{"compound": "gaseous tetrakis(tert-butoxo)zirconium (Zr(OtBu)4)", "system": "Zr atom (bonded to 4 O), isolated, in vacuum", "method": "r2SCAN on r2SCAN+rVV10 geometries", "Q_Bader of Zr (ground state) [e]": 2.60, "Bader charge of Zr with the core hole (hole charge included) [e]": 2.64}
{"compound": "ordered Hf0.5Zr0.5O2", "space_group": "Pc", "system": "Vac_Zr defect, polar orthorhombic phase, Hf and Zr in alternate (001) planes, charge -4, atom: Zr with 7 O at 1.92 to 2.31 Å, 3.7 Å from the defect", "method": "r2SCAN", "QTAIM atomic charge of Zr in the ground state [e]": 2.62, "change in Zr Bader charge relative to the perfect crystal [e]": -0.05}
{"compound": "monoclinic ZrO2", "space_group": "P21/c", "system": "vacancy of O next to a vacancy of Zr, charge -2, on the O site with 3 Zr at 2.05 to 2.16 Å, atom: Zr with 6 O at 1.93 to 2.27 Å, 2.3 Å from the defect", "method": "r2SCAN", "QTAIM atomic charge of Zr in the ground state [e]": 2.60, "change in Zr Bader charge relative to the perfect crystal [e]": -0.06}
{"compound": "Ti-Al compound TiAl3", "space_group": "I4/mmm", "system": "Zr diffusion via vacancies, substitutional on the Al site, paired with V_Al", "method": "r2SCAN", "net atomic charge of Zr from Bader analysis, lowest-energy state [e]": 0.80, "local magnetic moment on Zr in the most stable configuration [μ_B]": 0.03, "ground-state relaxation volume [Å³]": 4.8, "minimum Zr-Ti distance in the ground state [Å]": 2.82, "minimum Zr-Al distance in the ground state [Å]": 2.83}
{"compound": "SiC", "space_group": "P63mc", "system": "Zr occupying the Si lattice site at a (4,4)-type quadruple Shockley fault lying in the (0001) plane, 4H, Zhdanov sequence towards the Si face, q = 0", "method": "r2SCAN (VASP)", "QTAIM charge of Zr in the site adjacent to the fault plane [e]": 2.0, "minimum Zr–C separation for the site nearest the fault plane [Å]": 2.106, "off-site shift Δr(Zr) at the site closest to the fault [Å]": 0.00, "Bader charge of Zr far from the fault [e]": 2.0, "distance from Zr to its nearest C neighbor in the bulk-like region far from the fault [Å]": 2.108, "Zr off-site displacement (far from the fault plane) [Å]": 0.07}
{"compound": "Al-Sc compound Al3Sc", "space_group": "Pm-3m", "system": "substitutional Zr on the Sc site at a superlattice intrinsic stacking fault on the (111) plane, fault vector 1/3[-1-12]", "method": "r2SCAN", "QTAIM charge of Zr in the site adjacent to the fault plane [e]": 0.90, "nearest-neighbour distance of Zr at the site closest to the fault plane [Å]": 2.892, "Bader charge of Zr far from the fault [e]": 0.85, "shortest bond length of Zr in the bulk-like region away from the fault [Å]": 2.9, "ΔV_rel at a site remote from the fault plane [Å³]": -0.4}
{"compound": "gallium arsenide GaAs", "space_group": "F-43m", "system": "Zr_Ga at the ESF on the (111) plane, in the q = +1 charge state", "method": "r2SCAN (VASP)", "QTAIM charge of Zr in the site adjacent to the fault plane [e]": 1.8, "minimum Zr–As separation for the site nearest the fault plane [Å]": 2.595, "off-site shift Δr(Zr) at the site closest to the fault [Å]": 0.09, "Bader charge of Zr far from the fault [e]": 1.7, "distance from Zr to its nearest As neighbor in the bulk-like region far from the fault [Å]": 2.593, "Zr off-site displacement (far from the fault plane) [Å]": 0.00}
{"compound": "cubic In2O3", "system": "N_O-Zr_In, charge 0, on the In site with 6 O at 2.13 to 2.23 Å, atom: Zr with 1 N at 2.07 Å and 5 O at 2.09 to 2.24 Å, part of the defect", "method": "r2SCAN", "QTAIM atomic charge of Zr in the ground state [e]": 2.57}
{"compound": "Cu", "space_group": "Fm-3m", "system": "cleavage fracture on a (111) plane decorated with Zr_Cu substitutional defects, Zr in the uncleaved crystal, Zr areal density 4.52 nm⁻², i.e. 1 per 4 primitive 2D cells, uncharged cell, interlayer spacing 2.06 Å at the cut", "method": "r2SCAN", "Zr Bader charge [e]": 1.42, "minimum Zr-Cu distance [Å]": 2.527, "expansion perpendicular to the sheet [Å]": 0.30}
{"compound": "ZrSiO4", "space_group": "I41/amd", "system": "vacancy of Zr, charge -2, atom: Zr with 7 O at 1.96 to 2.24 Å, 3.6 Å from the defect", "method": "r2SCAN", "QTAIM atomic charge of Zr in the ground state [e]": 2.72, "change in Zr Bader charge relative to the perfect crystal [e]": -0.03}
{"compound": "single Zr atom on a pristine graphene monolayer without a substrate", "system": "adsorbed state, relaxed", "method": "r2SCAN+rVV10", "net Bader charge of Zr [e]": 0.84, "Hirshfeld magnetic moment of Zr [μ_B]": 2.46, "total spin magnetic moment [μ_B]": 3.25, "shortest Zr-C distance [Å]": 2.47}
{"compound": "Zr_Ta in a-Ta2N", "system": "arithmetic mean over sites", "method": "r2SCAN", "remark": "a learned potential made the glass", "net Bader charge of Zr [e]": 1.54, "V_Bader(Zr) [Å³]": 13.0, "magnetic moment of the zirconium atom, m(Zr) [μ_B]": 0.0, "nearest-neighbor distance of Zr [Å]": 2.16}
{"compound": "monoclinic HfO2", "system": "Zr_Hf-H_i, charge +1, atom: Zr with 7 O at 2.04 to 2.30 Å, part of the defect", "method": "r2SCAN", "QTAIM atomic charge of Zr in the ground state [e]": 2.66}
{"compound": "amorphous SiO2 surface with Si-CH3 species at an areal density of 4.1 nm⁻²", "system": "Zr atom (in Cl3Zr; bonded to 3 Cl, and to O of the surface) of reacted ZrCl4 (split into Cl3Zr (on O) and Cl (on Si)), θ = 0.69 nm⁻²", "method": "r2SCAN on r2SCAN+rVV10 geometries", "remark": "one small patch, and a learned potential made the glass; other products may be lower", "Q_Bader of Zr (ground state) [e]": 2.42, "Bader charge of Zr with the core hole (hole charge included) [e]": 2.38, "adsorbate's uptake of Bader electrons in response to core ionisation (overstates the charge transfer)": 0.31}
{"compound": "Ge", "space_group": "P63/mmc", "system": "substitutional Zr on the Ge site at the I3 (T2) (0001) stacking fault, in the q = 0 charge state", "method": "r2SCAN (VASP)", "QTAIM charge of Zr in the site adjacent to the fault plane [e]": 1.5, "minimum Zr–Ge separation for the site nearest the fault plane [Å]": 2.607, "off-site shift Δr(Zr) at the site closest to the fault [Å]": 0.04, "Bader charge of Zr far from the fault [e]": 1.4, "distance from Zr to its nearest Ge neighbor in the bulk-like region far from the fault [Å]": 2.580, "Zr off-site displacement (far from the fault plane) [Å]": 1.10}
{"compound": "indium antimonide InSb", "space_group": "F-43m", "system": "Zr substituting for In at an intrinsic stacking fault (ISF) on (111), in the q = +1 charge state", "method": "r2SCAN (VASP)", "QTAIM charge of Zr in the site adjacent to the fault plane [e]": 1.5, "minimum Zr–Sb separation for the site nearest the fault plane [Å]": 2.833, "off-site shift Δr(Zr) at the site closest to the fault [Å]": 0.03, "Bader charge of Zr far from the fault [e]": 1.5, "distance from Zr to its nearest Sb neighbor in the bulk-like region far from the fault [Å]": 2.833, "Zr off-site displacement (far from the fault plane) [Å]": 0.02}